Computed values

At the DFT (LDA) level, Cl_Se (site 2 of 6) in trigonal Mo4SSe6Te (P3m1, No. 156) (1/24 substitution) shows a calculated largest gap near E_F of 0.348 eV and a calculated HOMO-LUMO energy gap ΔE_HL of 0.000 eV.